Calculated properties

DFT-LDA run on MgY2GeO6 (R-3, no. 148), neutral antisite Ge on the Mg sublattice (Ge_Mg), 40-atom cell, from the pure elements (remark: doubtful: it includes the strain energy of another functional's geometry) finished: E_form = 5.01 eV
DFT (PBEsol) run on In3Al3PSb5 (P3m1, no. 156), neutral antisite In on the Al sublattice (In_Al) (site 3 of 3), 36-atom cell, from the pure elements (remark: doubtful: it includes the strain energy of another functional's geometry) finished: E_form = 0.11 eV
HSE06 hybrid DFT run on Ti2PdSi2 (P4/mbm, no. 127), neutral missing Pd atom (v_Pd), 30-atom cell, from the pure elements (remark: doubtful: it includes the strain energy of another functional's geometry) finished: E_form = 3.57 eV
DFT-LDA run on Cu2TeBr6 (R-3, no. 148), neutral antisite Te on the Cu sublattice (Te_Cu), 36-atom cell, from the pure elements (remark: doubtful: it includes the strain energy of another functional's geometry) finished: E_form = 1.82 eV
mBEEF run on In2AlPAs2 (P3m1, no. 156), neutral missing P atom (v_P) (next to 3 Al and 1 In), 48-atom cell, from the pure elements (remark: doubtful: it includes the strain energy of another functional's geometry) finished: E_form = 3.57 eV
DFT (PBEsol) run on Mg5Zn (R32, no. 155), neutral missing Zn atom (v_Zn), 48-atom cell, Zn-rich (remark: doubtful) finished: E_form = 0.91 eV
DFT-LDA run on Ba2Au5Ge3 (P-4m2), neutral Au vacancy (site 2 of 4), 30-atom cell, from the pure elements (remark: doubtful: it includes the strain energy of another functional's geometry) finished: E_form = 1.09 eV
r2SCAN meta-GGA run on WMo2VTe8 (P1, no. 1), neutral antisite Te on the Mo sublattice (Te_Mo) (site 1 of 2), 24-atom cell, from the pure elements (remark: doubtful: it includes the strain energy of another functional's geometry) finished: E_form = 3.60 eV
DFT (PBEsol) run on Mn2CuGe (P4/mmm), neutral Ge vacancy, 32-atom cell, from the pure elements finished: E_form = 3.20 eV
r2SCAN+SOC run on Au7CuSn8 (P-3m1, no. 164), neutral antisite Au on the Sn sublattice (Au_Sn) (site 3 of 4), 48-atom cell, from the pure elements (remark: doubtful: it includes the strain energy of another functional's geometry) finished: E_form = 0.41 eV
HSE06 hybrid DFT run on BaPdGe2 (R-3m, no. 166), neutral missing Ge atom (v_Ge), 52-atom cell, from the pure elements (remark: doubtful: it includes the strain energy of another functional's geometry) finished: E_form = 1.29 eV
r2SCAN meta-GGA run on Y2Sc5InN8 (P4/mmm, no. 123), neutral missing Sc atom (v_Sc) (site 1 of 2), 32-atom cell, from the pure elements finished: E_form = 9.36 eV